| Compound | Case | Theory | Remark | Result |
|---|---|---|---|---|
| initially bare hexagonal La2O3(0001), after replacing 0.8 O per nm² by 2 Br each | 1.20 nm² cell | r2SCAN+rVV10 | - | mean Bader charge (added Br bonded to 3 La) -0.74 e; mean Br-La bond length (added Br bonded to 3 La) 3.196 Å |
| diamond(100)-(2×1):H (one H on each dimer atom) with 2.0 HF/nm² adsorbed | surface area of 1.01 nm² per cell | r2SCAN+rVV10 | a rebuilt layer, which a real surface needn't reach | mean Bader charge (added F bonded to 1 C) -0.69 e; mean F-C bond length (added F bonded to 1 C) 1.432 Å |
| AlN(10-10) surface carrying 8.6 adsorbed chlorine atoms per nm², with no adsorbates beforehand | surface area of 0.93 nm² per cell | r2SCAN+rVV10 | a rebuilt layer, which a real surface needn't reach | mean Bader charge (added Cl bonded to 2 Al) -0.85 e; mean Cl-Al bond length (added Cl bonded to 2 Al) 2.326 Å |
| β-Si3N4(10-10) with 4.5 NH2 and 4.5 NH per nm², after replacing 3.0 NH2 per nm² by F | 1.32 nm² cell | r2SCAN+rVV10 | - | mean Bader charge (added F bonded to 1 Si) -0.88 e; mean F-Si bond length (added F bonded to 1 Si) 1.603 Å |
| hydroxylated monoclinic ZrO2(001), with 7.5 bridging OH per nm², after replacing 3.7 OH per nm² by Cl | 1.07 nm² cell | r2SCAN+rVV10 | - | mean Bader charge (added Cl bonded to 2 Zr) -0.69 e; mean Cl-Zr bond length (added Cl bonded to 2 Zr) 2.694 Å |
| anatase TiO<sub>2</sub>(001) after O-to-F exchange of 5.5 O atoms/nm² (2 F per O removed), starting from the clean surface | surface area of 1.28 nm² per cell | r2SCAN+rVV10 | the starting surface has a lower form | mean Bader charge (added F bonded to 1 Ti) -0.58 e; mean F-Ti bond length (added F bonded to 1 Ti) 1.748 Å |
| rhodium (111) surface, bare before adsorption, with 16.1 × 10¹⁴ Cl atoms/cm² adsorbed | surface area of 0.75 nm² per cell | r2SCAN+rVV10 | a rebuilt layer, which a real surface needn't reach; r2SCAN+rVV10's magnetism here may be an artefact | mean Bader charge (added Cl bonded to 2 Rh) -0.33 e; mean Cl-Rh bond length (added Cl bonded to 2 Rh) 2.339 Å |
| Ge(111), with one H on each top Ge atom, after adsorbing 0.8 HF per nm² | 1.25 nm² cell | r2SCAN+rVV10 | a rebuilt layer, which a real surface needn't reach | mean Bader charge (added F bonded to 1 Ge) -0.73 e; mean F-Ge bond length (added F bonded to 1 Ge) 1.774 Å |
| palladium (111) surface, bare before adsorption, with 22.9 × 10¹⁴ F atoms/cm² adsorbed | surface area of 0.79 nm² per cell | r2SCAN+rVV10 | a rebuilt layer, which a real surface needn't reach; r2SCAN+rVV10's magnetism here may be an artefact | mean Bader charge (added F bonded to 2 Pd) -0.58 e; mean F-Pd bond length (added F bonded to 2 Pd) 2.011 Å |